First-principles data

formula & space group & system & theory & result & experimental value \\
\hline
(110)-oriented LiNi2Sn surface & Fm-3m & 8.5 Å film & LDA & work function φ 4.45 eV & - \\
(11-20)-oriented SnGeSeTe surface & R3m & 14.9 Å film & GGA-PBE & E_surf 0.26 J/m² & - \\
Ti8Si7Ge & P2/m & Si-site Al (Al(Si)) (site 5 of 5), 1 in 14 & r²SCAN+D3(BJ) & DOS within ~0.4 eV of E_F 0.533 states/eV per atom & - \\
(11-20)-oriented CdMgTe2 surface & P3m1 & 7.0 Å film & HSE06@PBE & ionization potential 6.09 eV & - \\
BPC2 & P2221 & (110) surface, 14.3 Å film & vdW-DF-cx & conduction band minimum below the vacuum level 4.70 eV & - \\
titanium dioxide(B) & C2/m & (001) facet, 6.3 Å film & LDA & E_surf 0.84 J/m² & TiO2 (rutile, P42/mnm): mean surface energy = 2.2 J/m² (calorimetry) \\
In2PSb & P3m1 & (11-20) surface, 8.9 Å film & WC & conduction band minimum below the vacuum level 3.79 eV & - \\
SnGeSi14 & Cm & - & GFN1-xTB (tight binding) & bulk modulus B_0 82 GPa & - \\